When copper indium selenide (Cu<sub>3</sub>InSe<sub>4</sub>) (I-42m) is calculated with SevenNet-0 (machine-learned potential), the G<sub>Hill</sub> is 12.63 GPa, the Young's modulus E in the Hill approximation is 35.35 GPa, the elastic modulus C<sub>11</sub> is 67.85 GPa, the elastic modulus C<sub>12</sub> is 54.84 GPa, the elastic modulus C<sub>13</sub> is 53.92 GPa and the elastic modulus C<sub>33</sub> is 67.21 GPa.